the relaxation of a second structure type (r²SCAN) predicts that RhPdAs (P4/nmm) has a ΔE_g^DFT (initial phase → half-Heusler) of 0.00 eV and a volume change on transformation to the half-Heusler structure of 3.1 %.
the relaxation of a second structure type (r²SCAN) predicts that PdPtGe (P4/nmm) has a ΔE_g^DFT (initial phase → half-Heusler) of 0.00 eV and a volume change on transformation to the half-Heusler structure of 3.6 %.